First-principles data

orthorhombic Mo2O8P (space group P212121) by r2SCAN+U → net spin moment 0.1 μB per atom
Ba3Sr3NbO8 (space group R-3m) by r²SCAN → net spin moment 0.1 μB per atom
Na2MnGe2Se6 (space group I4/mcm) by r2SCAN+rVV10 → net spin moment 0.0 μB per atom
monoclinic RuPdBr6 (space group C2/m) by r2SCAN+rVV10 → net spin moment 0.0 μB per atom
trigonal K3NaN2O6 (space group P-3m1) by r²SCAN → net spin moment 0.0 μB per atom
monoclinic VTiCrS4 (space group Cm) by r²SCAN → net spin moment 0.0 μB per atom
tetragonal MnLiCsTe2 (space group I-4m2) by r2SCAN+rVV10 → net spin moment 0.0 μB per atom
monoclinic MoTl2RbBr6 (space group P21/c) by r2SCAN+U+rVV10 → net spin moment 0.3 μB per atom
monoclinic Cr2FeSrO8 (space group C2/m) by r2SCAN+U → net spin moment 0.3 μB per atom
colquiriite-type NiCaLiF6 by r2SCAN+U → net spin moment 0.0 μB per atom
cubic Sc6CSb2 (space group Fm-3m) by r²SCAN → net spin moment 0.4 μB per atom
tetragonal Ni4Fe5 (space group I4/mmm) by r²SCAN → net spin moment 1.9 μB per atom
monoclinic TiU3Na4N8 (space group C2) by r²SCAN → net spin moment 0.0 μB per atom
hcp Pd (space group P63/mmc) by r²SCAN → net spin moment 0.4 μB per atom
triclinic C22H30CoN12O8 (space group P-1) by r2SCAN+rVV10 → net spin moment 0.0 μB per atom
orthorhombic In3CuSc2 (space group Pmm2) by r²SCAN → net spin moment 0.0 μB per atom
tetragonal PdNiIO6 (space group P42nm) by r²SCAN → net spin moment 0.2 μB per atom
rhombohedral Fe8Nb3Zr (space group R3m) by r²SCAN → net spin moment 1.4 μB per atom
hexagonal Al3FeLa3Si2 (space group P-62m) by r²SCAN → net spin moment 0.0 μB per atom
hexagonal Ce3B2O6Cl3 (space group P63/m) by r2SCAN+U → net spin moment 0.2 μB per atom
monoclinic RhNi4Co3 (space group C2/m) by r²SCAN → net spin moment 1.2 μB per atom
cubic NbHfSr2O6 (space group Fm-3m) by r²SCAN → net spin moment 0.0 μB per atom
trigonal ScMnLiCl6 (space group P-31c) by r2SCAN+U → net spin moment 0.0 μB per atom
orthorhombic Ir5Ni (space group Amm2) by r²SCAN → net spin moment 0.0 μB per atom
rhombohedral Zn9ZrHf2 (space group R-3m) by r²SCAN → net spin moment 0.1 μB per atom
cubic Fe6Y12Sb (space group Im-3) by r²SCAN → net spin moment 0.5 μB per atom
triclinic CaCu2P4O14 (space group P-1) by r²SCAN → net spin moment 0.0 μB per atom
monoclinic V5IrTe12 (space group Cm) by r2SCAN+rVV10 → net spin moment 0.4 μB per atom
monoclinic Fe2ScYGe2C (space group Cm) by r²SCAN → net spin moment 0.0 μB per atom
ScZrFe2Si2C (space group Cm) by r²SCAN → net spin moment 0.0 μB per atom
Co2IrBr8 (space group P-1) by r2SCAN+U+rVV10 → net spin moment 0.1 μB per atom
orthorhombic RuLu3O7 (space group Amm2) by r²SCAN → net spin moment 0.0 μB per atom